Ag8ZrTe6 in R-3 by HSE06 hybrid DFT → theoretical band gap 0.48 eV
NiGeTeO6 in P-31c, v(Ni)⁰ center by r2SCAN+U → M_tot(with vacancy) − M_tot(pristine) 3.95 Bohr magnetons